DFT results

Co2Hf3Ni2Si5 in Pmm2, #25 by HSE06 hybrid DFT (remark: doubtful: it includes the strain energy of another functional's geometry) => heat of formation -0.54 eV/atom
Ru4Ni2Pd3 in Immm by MACE-MPA-0 (machine-learned potential) => heat of formation 0.17 eV/atom
InGaN2 in P3m1 by AM05 => heat of formation -0.28 eV/atom
GeSeSn in P4/nmm, #129 by PET-MAD-S 1.6 (machine-learned potential) => heat of formation 0.11 eV/atom
Cs2FN2 in C2/m, #12 by PET-MAD-S 1.6 (machine-learned potential) => heat of formation -1.27 eV/atom
Ag2CsSe2Tl in P-3m1, #164 by PET-OMat-S (machine-learned potential) => heat of formation -0.48 eV/atom
GeLi2PbS3Se in Cm, #8 by DFT-LDA (remark: doubtful: it includes the strain energy of another functional's geometry) => heat of formation -0.86 eV/atom
In6STe2 in C2/m, #12 by PET-OMat-S (machine-learned potential) => heat of formation -0.24 eV/atom
CrPt5 in P4/mmm, #123 by DFT-LDA (remark: doubtful: it includes the strain energy of another functional's geometry) => heat of formation -0.12 eV/atom
CuFeTi2 in P4/mmm, #123 by r2SCAN-L => heat of formation -0.18 eV/atom
Co2Mg4SrY in Amm2, #38 by MACE-MPA-0 (machine-learned potential) => heat of formation 0.04 eV/atom
Pt4S3Se7Sn in P3m1, #156 by r2SCAN+D3(BJ) => heat of formation -0.44 eV/atom
ScZrN in P-6m2 by SCAN (remark: doubtful: it includes the strain energy of another functional's geometry) => heat of formation -1.42 eV/atom
Bi2CuNaO2S2 in P-4m2, #115 by r2SCAN+D3(BJ) => heat of formation -0.95 eV/atom
ordered ZrI2.5Cl0.5 in Amm2, #38 by rVV10 => heat of formation -1.42 eV/atom
C4H12I6O4Ta2 in P-1, #2 by DFT (PBEsol) (remark: doubtful: it includes the strain energy of another functional's geometry) => heat of formation -0.72 eV/atom